First-principles data

## orthorhombic Sr₂Mg₄BiSb₃ (strontium magnesium bismuth antimonide) in Amm2
PET-OMAD-S (machine-learned potential) results
remark: doubtful: the cell and its end members may not have kept one structure
E_mix (ref. SrMg₂Bi₂ and SrMg₂Sb₂, both I4/mmm): 1.530 meV per atom